{"formula": "amorphous ternary oxide containing indium and gallium in a mole ratio of 2 to 1", "case": "Ga atom (bonded to 4 O; 2.31 Å from the defect) at interstitial H (charge +1; as a hydroxyl; nearest metals Ga at 2.3 Å, Ga at 2.5 Å, In at 2.7 Å, In at 3.1 Å and In at 3.3 Å)", "xc": "r2SCAN", "remark": "such values missed their lab check; a learned potential made the glass; includes a lasting rearrangement of the glass", "⁷¹Ga quadrupolar coupling constant C_Q [MHz]": -19.3, "η_Q": 0.58}
{"formula": "non-crystalline In–Ga–Zn oxide with [In]:[Ga]:[Zn] = 1:4:1", "case": "Ga atom (bonded to 5 O; to 4 O without the defect; 3.48 Å from the defect) at interstitial H (charge -1; as H on metal; nearest metals Ga at 1.6 Å, Ga at 2.2 Å, Ga at 3.2 Å, Ga at 3.3 Å and In at 3.4 Å)", "xc": "r2SCAN", "remark": "such values missed their lab check; a learned potential made the glass; usually not the lowest form at this charge; includes a lasting rearrangement of the glass", "⁷¹Ga quadrupolar coupling constant C_Q [MHz]": -28.4, "η_Q": 0.32}
{"formula": "non-crystalline In–Ga–Zn oxide with [In]:[Ga]:[Zn] = 3:1:2", "case": "Ga atom (bonded to 4 O at 1.81 to 1.91 Å), defect-free, quenched sample 7", "xc": "LAK on r²SCAN geometries", "remark": "such values missed their lab check; a learned potential made the glass", "⁷¹Ga quadrupolar coupling constant C_Q [MHz]": 24.6}
{"formula": "amorphous ternary oxide containing gallium and zinc in a mole ratio of 5 to 1", "case": "Ga atom (bonded to 4 O at 1.82 to 1.88 Å) (the lower in coupling of 2 such), defect-free, quenched sample 1", "xc": "LAK on r²SCAN geometries", "remark": "such values missed their lab check; a learned potential made the glass", "⁷¹Ga quadrupolar coupling constant C_Q [MHz]": 11.4}
{"formula": "a-InGaZnO₄ cooled at a rate of 3 × 10¹² K/s", "case": "Ga atom (neighbours O at 1.82, 1.83 and 1.89 Å; H at 1.63 Å; nearest metal Ga at 3.11 Å; 1.63 Å from the defect) at an O vacancy holding one H (charge +1; as H on metal; the missing O was bonded to 1 Ga and 3 Zn; nearest metals Ga at 1.8 Å, Zn at 1.9 Å, Zn at 2.9 Å, Zn at 3.1 Å and Ga at 3.3 Å)", "xc": "HSE06 on r²SCAN geometries", "remark": "such values missed their lab check; a learned potential made the glass; includes a lasting rearrangement of the glass", "⁷¹Ga quadrupolar coupling constant C_Q [MHz]": 14.5, "η_Q": 0.76}
{"formula": "a-Ga₂O₃", "case": "Ga atom (bonded to 4 O; 2.88 Å from the defect) at interstitial H (charge -1; as H on metal; nearest metals Ga at 1.6 Å, Ga at 2.4 Å, Ga at 2.6 Å, Ga at 2.9 Å and Ga at 2.9 Å)", "xc": "HSE06 on r²SCAN geometries", "remark": "such values missed their lab check; a learned potential made the glass; the structure isn't a minimum in HSE06; usually not the lowest form at this charge", "⁷¹Ga quadrupolar coupling constant C_Q [MHz]": -22.3}
{"formula": "amorphous In-Ga oxide (In:Ga = 1:1)", "case": "Ga atom (bonded to 4 O; 3.73 Å from the defect) at interstitial H (charge -1; as H on metal; nearest metals Ga at 1.6 Å, In at 1.8 Å, Ga at 3.3 Å, In at 3.3 Å and In at 3.5 Å)", "xc": "HSE06 on r²SCAN geometries", "remark": "such values missed their lab check; a learned potential made the glass; usually not the lowest form at this charge; includes a lasting rearrangement of the glass", "⁷¹Ga quadrupolar coupling constant C_Q [MHz]": -14.0}
{"formula": "non-crystalline In–Ga–Zn oxide with [In]:[Ga]:[Zn] = 1:2:1", "case": "Ga atom (bonded to 4 O; 3.96 Å from the defect) at an O vacancy (charge 0; the missing O was bonded to 1 In, 1 Ga and 1 Zn; nearest metals Ga at 1.6 Å, Zn at 1.8 Å, In at 2.0 Å, Zn at 3.4 Å and Ga at 3.5 Å)", "xc": "r2SCAN", "remark": "such values missed their lab check; a learned potential made the glass", "⁷¹Ga quadrupolar coupling constant C_Q [MHz]": -11.1, "η_Q": 0.16}
{"formula": "amorphous ternary oxide containing gallium and zinc in a mole ratio of 1 to 2", "case": "Ga atom (bonded to 4 O; 3.00 Å from the defect) at interstitial H (charge -1; as a hydroxyl; nearest metals Zn at 2.4 Å, Ga at 2.5 Å, Zn at 2.5 Å, Zn at 2.5 Å and Ga at 3.0 Å)", "xc": "r2SCAN", "remark": "such values missed their lab check; a learned potential made the glass; metals trap two of the electrons, and in HSE06 such forms are almost never as stable as charge +1; the sign means little, as η is near 1", "⁷¹Ga quadrupolar coupling constant C_Q [MHz]": 10.2, "η_Q": 0.93}
{"formula": "amorphous ternary oxide containing indium and gallium in a mole ratio of 1 to 5", "case": "Ga atom (bonded to 4 O; 3.05 Å from the defect) at an O vacancy holding one H (charge -1; as H on metal; the missing O was bonded to 3 Ga; nearest metals Ga at 1.6 Å, In at 1.8 Å, Ga at 2.1 Å, Ga at 3.1 Å and Ga at 3.4 Å)", "xc": "LAK on r²SCAN geometries", "remark": "such values missed their lab check; a learned potential made the glass; metals trap two of the electrons, and in HSE06 such forms are almost never as stable as charge +1", "⁷¹Ga quadrupolar coupling constant C_Q [MHz]": -24.0}
{"formula": "non-crystalline In–Ga–Zn oxide with [In]:[Ga]:[Zn] = 1:3:2", "case": "Ga atom (bonded to 4 O at 1.80 to 1.84 Å), defect-free, quenched sample 1", "xc": "r²SCAN with semicore states", "remark": "such values missed their lab check; a learned potential made the glass", "⁷¹Ga quadrupolar coupling constant C_Q [MHz]": 9.1}
{"formula": "non-crystalline In–Ga–Zn oxide with [In]:[Ga]:[Zn] = 10:1:1", "case": "Ga atom (bonded to 4 O; 3.53 Å from the defect) at an O vacancy holding one H (charge +1; as H on metal; the missing O was bonded to 2 In, 1 Ga and 1 Zn; nearest metals In at 2.1 Å, Zn at 2.2 Å, In at 2.2 Å, Ga at 2.4 Å and In at 3.6 Å)", "xc": "r2SCAN", "remark": "such values missed their lab check; a learned potential made the glass", "⁷¹Ga quadrupolar coupling constant C_Q [MHz]": -15.7, "η_Q": 0.82}
{"formula": "non-crystalline In–Ga–Zn oxide with [In]:[Ga]:[Zn] = 3:1:1", "case": "Ga atom (bonded to 4 O; 3.45 Å from the defect) at an O vacancy (charge +2; the missing O was bonded to 2 In and 2 Zn; nearest metals Zn at 2.2 Å, In at 2.4 Å, In at 2.5 Å, Zn at 2.7 Å and Ga at 3.4 Å)", "xc": "LAK on r²SCAN geometries", "remark": "such values missed their lab check; a learned potential made the glass; the sign means little, as η is near 1", "⁷¹Ga quadrupolar coupling constant C_Q [MHz]": 22.6}
{"formula": "non-crystalline In–Ga–Zn oxide with [In]:[Ga]:[Zn] = 1:1:4", "case": "Ga atom (bonded to 4 O at 1.82 to 1.90 Å), defect-free, quenched sample 4", "xc": "r²SCAN with semicore states", "remark": "such values missed their lab check; a learned potential made the glass", "⁷¹Ga quadrupolar coupling constant C_Q [MHz]": -20.6}
{"formula": "non-crystalline In–Ga–Zn oxide with [In]:[Ga]:[Zn] = 3:2:1", "case": "Ga atom (bonded to 4 O; 3.31 Å from the defect) at an O vacancy (charge 0; the missing O was bonded to 2 In and 1 Ga; nearest metals In at 1.8 Å, In at 2.3 Å, Ga at 2.6 Å, Ga at 3.0 Å and Ga at 3.3 Å)", "xc": "r2SCAN", "remark": "such values missed their lab check; a learned potential made the glass; it may ionize in a larger cell", "⁷¹Ga quadrupolar coupling constant C_Q [MHz]": 24.2, "η_Q": 0.64}
{"formula": "non-crystalline In–Ga–Zn oxide with [In]:[Ga]:[Zn] = 4:2:3", "case": "Ga atom (bonded to 4 O; 3.71 Å from the defect) at an O vacancy (charge 0; the missing O was bonded to 1 In, 1 Ga and 2 Zn; nearest metals Ga at 1.7 Å, Zn at 1.9 Å, Zn at 2.0 Å, In at 2.9 Å and Ga at 3.2 Å)", "xc": "LAK on r²SCAN geometries", "remark": "such values missed their lab check; a learned potential made the glass", "⁷¹Ga quadrupolar coupling constant C_Q [MHz]": -8.3}
{"formula": "amorphous ternary oxide containing gallium and zinc in a mole ratio of 1 to 1", "case": "Ga atom (bonded to 4 O; 2.67 Å from the defect) at an O vacancy (charge 0; the missing O was bonded to 2 Ga and 1 Zn; nearest metals Zn at 1.6 Å, Ga at 1.6 Å, Ga at 2.7 Å, Zn at 3.7 Å and Ga at 3.7 Å)", "xc": "HSE06 on r²SCAN geometries", "remark": "such values missed their lab check; a learned potential made the glass", "⁷¹Ga quadrupolar coupling constant C_Q [MHz]": -21.8}
{"formula": "non-crystalline In–Ga–Zn oxide with [In]:[Ga]:[Zn] = 2:1:1", "case": "Ga atom (bonded to 4 O; 2.87 Å from the defect) at an O vacancy holding two H (charge +2; as one H on metal and a hydroxyl; the missing O was bonded to 3 In; nearest metals In at 1.9 Å, In at 2.1 Å, In at 2.3 Å, In at 3.1 Å and Ga at 3.3 Å)", "xc": "r2SCAN", "remark": "such values missed their lab check; a learned potential made the glass", "⁷¹Ga quadrupolar coupling constant C_Q [MHz]": 10.5, "η_Q": 0.71}
{"formula": "non-crystalline In–Ga–Zn oxide with [In]:[Ga]:[Zn] = 1:3:6", "case": "Ga atom (bonded to 4 O; 2.07 Å from the defect) at an O vacancy (charge +2; the missing O was bonded to 1 Ga and 3 Zn; nearest metals Ga at 2.1 Å, Zn at 2.4 Å, Zn at 2.4 Å, Zn at 2.6 Å and Zn at 2.9 Å)", "xc": "r2SCAN", "remark": "such values missed their lab check; a learned potential made the glass; includes a lasting rearrangement of the glass", "⁷¹Ga quadrupolar coupling constant C_Q [MHz]": 19.7, "η_Q": 0.54}
{"formula": "non-crystalline In–Ga–Zn oxide with [In]:[Ga]:[Zn] = 2:3:1", "case": "Ga atom (neighbours O at 1.80, 1.83 and 1.86 Å; H at 1.65 Å; nearest metal Ga at 2.89 Å; 1.61 Å from the defect) at an O vacancy holding one H (charge -1; as H on metal; the missing O was bonded to 1 In and 2 Ga; nearest metals Ga at 1.6 Å, Ga at 2.2 Å, In at 2.5 Å, Ga at 2.7 Å and Ga at 3.5 Å)", "xc": "HSE06 on r²SCAN geometries", "remark": "such values missed their lab check; a learned potential made the glass; it may ionize in a larger cell; metals trap two of the electrons, and in HSE06 such forms are almost never as stable as charge +1", "⁷¹Ga quadrupolar coupling constant C_Q [MHz]": 15.2, "η_Q": 0.43}
{"formula": "amorphous ternary oxide containing indium and gallium in a mole ratio of 3 to 1", "case": "Ga atom (bonded to 4 O; 2.08 Å from the defect) at an O vacancy (charge +2; the missing O was bonded to 1 In and 2 Ga; nearest metals Ga at 2.0 Å, Ga at 2.1 Å, In at 2.2 Å, Ga at 3.2 Å and In at 3.2 Å)", "xc": "LAK on r²SCAN geometries", "remark": "such values missed their lab check; a learned potential made the glass", "⁷¹Ga quadrupolar coupling constant C_Q [MHz]": -16.4}
{"formula": "amorphous ternary oxide containing indium and gallium in a mole ratio of 1 to 2", "case": "Ga atom (bonded to 5 O; to 4 O without the defect; 3.50 Å from the defect) at an O vacancy (charge 0; the missing O was bonded to 2 In and 2 Ga; nearest metals Ga at 1.8 Å, In at 1.8 Å, Ga at 2.2 Å, In at 2.8 Å and Ga at 3.5 Å)", "xc": "HSE06 on r²SCAN geometries", "remark": "such values missed their lab check; a learned potential made the glass; includes a lasting rearrangement of the glass", "⁷¹Ga quadrupolar coupling constant C_Q [MHz]": -19.5}
{"formula": "non-crystalline In–Ga–Zn oxide with [In]:[Ga]:[Zn] = 2:2:1", "case": "Ga atom (bonded to 5 O at 1.82 to 2.08 Å), defect-free, quenched sample 7", "xc": "r²SCAN with semicore states", "remark": "such values missed their lab check; a learned potential made the glass", "⁷¹Ga quadrupolar coupling constant C_Q [MHz]": -14.9}
{"formula": "non-crystalline In–Ga–Zn oxide with [In]:[Ga]:[Zn] = 5:1:6", "case": "Ga atom (bonded to 4 O; 2.57 Å from the defect) at an O vacancy holding two H (charge +2; as one H on metal and a hydroxyl; the missing O was bonded to 3 In; nearest metals In at 2.0 Å, In at 2.3 Å, In at 2.6 Å, In at 2.9 Å and In at 3.3 Å)", "xc": "HSE06 on r²SCAN geometries", "remark": "such values missed their lab check; a learned potential made the glass", "⁷¹Ga quadrupolar coupling constant C_Q [MHz]": 22.1}
{"formula": "non-crystalline In–Ga–Zn oxide with [In]:[Ga]:[Zn] = 1:1:2", "case": "Ga atom (bonded to 4 O and 1 H; to 4 O without the defect; 1.73 Å from the defect) at an O vacancy holding one H (charge -1; as H on metal; the missing O was bonded to 1 In, 1 Ga and 2 Zn; nearest metals Zn at 2.1 Å, In at 2.3 Å, Zn at 2.3 Å, Ga at 2.5 Å and Ga at 3.4 Å)", "xc": "LAK on r²SCAN geometries", "remark": "such values missed their lab check; a learned potential made the glass; metals trap two of the electrons, and in HSE06 such forms are almost never as stable as charge +1; includes a lasting rearrangement of the glass", "⁷¹Ga quadrupolar coupling constant C_Q [MHz]": 22.9}
{"formula": "non-crystalline In–Ga–Zn oxide with [In]:[Ga]:[Zn] = 2:1:2", "case": "Ga atom (with a share of the trapped electrons; neighbours O at 1.86, 1.87 and 1.96 Å; nearest metal Zn at 2.47 Å; 4.33 Å from the defect) at an O vacancy holding one H (charge -1; as H on metal; the missing O was bonded to 2 In and 2 Zn; nearest metals Zn at 2.0 Å, In at 2.1 Å, In at 2.3 Å, Zn at 2.4 Å and Ga at 2.7 Å)", "xc": "HSE06 on r²SCAN geometries", "remark": "such values missed their lab check; a learned potential made the glass; it may ionize in a larger cell; metals trap two of the electrons, and in HSE06 such forms are almost never as stable as charge +1", "⁷¹Ga quadrupolar coupling constant C_Q [MHz]": -28.6, "η_Q": 0.68}